DFT results

O dangling bond (backed by one Si) with added H near the interface of SiO2 on Si(001) (model 2), 3.8 angstroms inside the SiO2 (amorphous) from interface 2 / HSE06 (remark: one site in one model; its depth differs with its charge; a lower structure may be missing; this method missed its lab check) / binding energy (positive if bound) relative to interstitial H 5.3 Å into the amorphous SiO2 (Fermi level at the VBM of Si) 3.62 eV / binding energy (positive if bound) relative to interstitial H 5.3 Å into the amorphous SiO2 (Fermi level at mid-gap of Si) 3.62 eV / binding energy (positive if bound) relative to interstitial H 5.3 Å into the amorphous SiO2 (Fermi level at the CBM of Si) 3.26 eV